DFT results

a-InGaZnO4 (low density, 5.24 g/cc), Zn atom (bonded to 4 O; 2.41 Å from the defect) at interstitial H (charge -1; as a hydroxyl; nearest metals Zn at 2.4 Å, Zn at 2.4 Å, Ga at 2.6 Å, In at 2.9 Å and In at 3.5 Å) / DFT (r2SCAN) (remark: not checked against measurements; a learned potential made the glass; it may ionize in a larger cell; metals trap two of the electrons, and in HSE06 such forms are almost never as stable as charge +1; without the cell's charged background, about 0.2 eV higher per unit of positive charge; with the core hole its sign may differ) / initial-state Zn 1s core-level binding energy shift relative to the Zn average in the defect-free film 0.10 eV / Zn 1s binding energy shift without final-state effects, relative to the same atom in the absence of the defect 0.04 eV